compound  case  theory  remark  result
OH-terminated a-MoO3 (4.1 OH/nm²) as a model for molybdenum native oxide  reaction O-H* + HfCl4 → O-HfCl3* + HCl at a full inhibitor layer of (dimethylamino)trimethylsilane (bound by SiMe3(NMe2) + H* → SiC3H9* + C2H7N; 2.7 per nm²), less one molecule per cell,, 1.46 nm² slab cell, gas phase at 10 Pa  transition-state theory on ωB97M-V//r2SCAN+rVV10  not checked against measurements; a surface atom is drawn up, over an unknown barrier; an unconfirmed saddle; one patch of a glass that a learned potential made; with estimated vibrations  log10 of the net turnover frequency in s⁻¹ at 150 °C, neglecting competing reactions 3.6; log10 of the net turnover frequency in s⁻¹ at 250 °C, neglecting competing reactions 3.8; log10 of the net turnover frequency in s⁻¹ at 350 °C, neglecting competing reactions 3.4
Cu(111) with 25% of its top-layer atoms replaced by Pd  -  RPBE  the added element's arrangement is assumed  E_vac − EF 4.68 eV
amorphous HfAl2O5 network  one He atom, lowest-energy interstitial site of one cell, centre 2.35 Å from the nearest pristine host atom, shortest contact with the host He···O 2.44 Å, static configuration  r2SCAN+rVV10  a learned potential made the glass  ω_harm of the guest (highest mode, fixed host) 370 1/cm; 2nd highest harmonic frequency of the guest (host atoms fixed) 330 1/cm; ω_harm of the guest (3rd highest mode, fixed host) 280 1/cm
non-defect In-O bond near the interface of a-InGaZnO4 covered by a-Al2O3  2.0 Å into the amorphous InGaZnO4 from interface 1, total charge 0, reaction: In-O + NH3 → In-NH2 + H-O  RPBE  one path at one site in one model; the bonds that change differ from those named; an end point may not be fully relaxed; not checked against measurements  IS energy referenced to the separated reactants, neutral site and gas-phase NH3 1.13 eV
gas-phase reaction Hf(CH3O)(MeCp)2(CH3) → Hf(cyclo[C(CH2)CHCHCHCH])(MeCp)(CH3) + CH3OH  -  optB88-vdW//PBE0-D3(BJ)  the same calculation in ωB97M-V missed its lab check on main-group barriers; the saddle lies below the separated products  activation enthalpy at 298 K (one step) 187.8 kJ mol⁻¹
amorphous Ga-Zn-O with Ga:Zn = 5:1  Zn atom (bonded to 5 O at 1.96 to 2.12 Å), no defects, quench #1  r2SCAN with semicore states  such values missed their lab check; a learned potential made the glass  ⁶⁷Zn NMR quadrupolar coupling parameter C_Q 28.3 MHz
hydrogen transfer to the surface (H2O* → OH* + H*) on Si-terminated CoSi2(111) with an initial Si adatom density of 16.1 nm⁻²  periodic surface cell of 1.12 square nanometres  rev-vdW-DF2  this method missed its lab check on clean surfaces' barriers; it binds differently on the clean surface  ETS(covered) − ETS(clean), both relative to the gas phase 0.07 eV
amorphous InGaZnO_x (In/Ga/Zn molar ratio 2/1/1)  36 In atoms, no defects, quench #1  DFT-r2SCAN  not checked against measurements; a learned potential made the glass  standard deviation of the initial-state In 1s core-level shift across atoms 0.23 eV; lowest initial-state In 1s core-level shift (CLS) with respect to the mean binding energy -0.43 eV; highest initial-state In 1s binding energy minus the mean for the same atoms 0.56 eV
gaseous HfCpF3  name: (cyclopentadienyl)trifluorohafnium  ωB97M-V without VV10//ωB97X-D3(BJ)  not checked against measurements  static isotropic electronic polarizability α_iso 12.5 Å³
cubic ZnSe  molybdenum in an interstitial position (Mo_i)  DFT-HSE06  a lower state may be missing; a further charge may be stable; this method missed its lab check  most positive stable charge state 3 e; lowest charge state that is stable 0.00 e
gas-phase reaction Rh(EtCp)(chd) + NH3 → Rh(NH2)(chd) + EtCpH  chd: 1,3-cyclohexadiene  transition-state theory on r2SCAN-D4//PBE0-D3(BJ)  not checked against measurements; the saddle lies below the separated products; the barrier from the reactants' complex may be much higher  common logarithm of the pseudo-unimolecular rate constant in s⁻¹ at 200 °C with the co-reactant at 100 Pa -13.4; common logarithm of the pseudo-unimolecular rate constant in s⁻¹ at 300 °C with the co-reactant at 100 Pa -10.7; common logarithm of the pseudo-unimolecular rate constant in s⁻¹ at 400 °C with the co-reactant at 100 Pa -8.7
the reaction IrCp(CO)* → Ir(CO)* + (Cp)* on Ir(111)  -  optB88-vdW//rev-vdW-DF2  this method puts whole depositions too far uphill  energy of reaction with all species adsorbed separately 0.15 eV